Formula  Space group  Functional  Remark  Energy of mixing from Au4Li3 and Au4Pd3 in the Immm structure [meV/atom]
Au₄Li₂Pd  Immm  r2SCAN+SOC  doubtful: it includes the strain energy of another functional's geometry  -20.91